First-principles data

cubic CaHg2In [Fm-3m] by r2SCAN+rVV10 -> ΔEf -0.46 eV/atom
Ti3VC3N [Pm-3m] by r2SCAN -> ΔEf -1.14 eV/atom
tetragonal barium monoxide [P4/nmm] by r2SCAN -> ΔEf -2.65 eV/atom [observed: BaO (Fm-3m): formation enthalpy = -548 kJ/mol (298.15 K)]
monoclinic PtBr2F2 [P2_1/c] by r2SCAN+rVV10 -> ΔEf -0.92 eV/atom
Ga7As3O18 [P-1] by r2SCAN -> ΔEf -1.75 eV/atom
tetragonal AgHgCd35Te24Se12 [P-4m2], spin polarisation off by r2SCAN+rVV10 -> ΔEf -0.53 eV/atom
rhombohedral KCa4P2Br3 [R-3m] by r2SCAN -> ΔEf -1.83 eV/atom
Al2BiSb [R3m] by r2SCAN+rVV10 -> ΔEf -0.10 eV/atom